First-principles data

formula & space group & theory & result \\
\hline
CsCl-type LaCd & - & GGA-PBEsol & DOS within ~0.2 eV of E$_{F}$ 1.281 states/eV per atom; avg. Fermi velocity v$_{F}$ 3.292 10⁵ m/s; Hill-averaged shear modulus G$_{H}$ 18.55 GPa; aggregate Young's modulus Y (VRH) 49.60 GPa; C11 59.33 GPa; C12 46.37 GPa \\
tetragonal Ag1 Br2 Cu1 & P4/mmm, tetragonal & GFN1-xTB (tight binding) & volume per atom 22.7 Å3/atom \\